Computed values

* C3H3O3N7 in P-1, Sb on O's site: the study of a defect (r2SCAN+rVV10, against HSE06's band edges) formation energy of the defect with the Fermi level at mid-gap, under growth conditions that favour it 0.70 eV
* Sr3SiO in Pnma: r2SCAN+rVV10 elongation of the Wulff polyhedron 1.01, flatness of the Wulff construction 1.04, percentage of total facet area from the dominant form in the equilibrium morphology 59 %, Wulff-averaged surface energy 0.80 J/m², nanoparticle formation energy (size 5 nm) -1.362 eV per atom, equilibrium crystal shape (ECS) sphericity Ψ 0.914
* cubic GaN: HSE06 hybrid DFT calculated energy gap 2.97 eV; vs experiment: band gap = 3.23 eV (cubic, 300 K)
* monoclinic Y2MoO6: HSE06 hybrid DFT calculated lowest direct bandgap 3.44 eV